First-principles data

1. Al2In3N2As3 [R3m, rhombohedral]: r²SCAN mass per unit volume 5.243 g/cm³, average nearest-neighbor distance 2.255 angstrom, unit-cell parameter a 3.871 angstrom, unit-cell edge length c 47.69 angstrom, ⟨d⟩ from the As site to its 4 NNs 2.480 angstrom
2. SnZn4GeO8 [C2/m, monoclinic]: HSE mass per unit volume 6.182 g/cm³, average nearest-neighbor distance 1.923 angstrom, unit-cell parameter a 14.85 angstrom, length of lattice vector b 5.967 angstrom, unit-cell edge length c 8.612 angstrom, ∠(a, c) of the conventional cell 125.1 degrees
3. SnMgPAs [Cc, monoclinic]: HSE mass per unit volume 3.936 g/cm³, average nearest-neighbor distance 2.548 angstrom, unit-cell parameter a 8.479 angstrom, length of lattice vector b 8.480 angstrom, unit-cell edge length c 7.199 angstrom, ∠(a, c) of the conventional cell 125.8 degrees
4. Na3AsSe4 [I-43m]: HSE mass per unit volume 3.787 g/cm³, average nearest-neighbor distance 2.586 angstrom, unit-cell parameter a 7.388 angstrom, ⟨d⟩ from the As site to its 4 NNs 2.324 angstrom
5. Be4SeO7 [F-43m]: r²SCAN mass per unit volume 3.716 g/cm³, average nearest-neighbor distance 1.620 angstrom, unit-cell parameter a 7.403 angstrom, ⟨d⟩ from the Se site to its 6 NNs 1.814 angstrom
6. GeSbS3 [R-3, rhombohedral]: rVV10 mass per unit volume 3.935 g/cm³, average nearest-neighbor distance 2.392 angstrom, unit-cell parameter a 6.620 angstrom, unit-cell edge length c 19.39 angstrom, first-shell ⟨d⟩ at the S site 2.278 angstrom
7. MoBa3S6 [C2/m, monoclinic]: GGA-PBEsol mass per unit volume 4.332 g/cm³, average nearest-neighbor distance 2.574 angstrom, unit-cell parameter a 11.87 angstrom, length of lattice vector b 6.902 angstrom, unit-cell edge length c 7.601 angstrom, ∠(a, c) of the conventional cell 120.4 degrees
8. TaPtAl [F-43m], -2.4% uniaxial strain along [110]: r²SCAN mass per unit volume 12.29 g/cm³, average nearest-neighbor distance 2.591 angstrom, shortest center-to-vertex distance in the Ta coordination polyhedron 2.594 angstrom, largest Ta–ligand distance in the first coordination shell 2.618 angstrom, ⟨ε⊥⟩ 0.744 %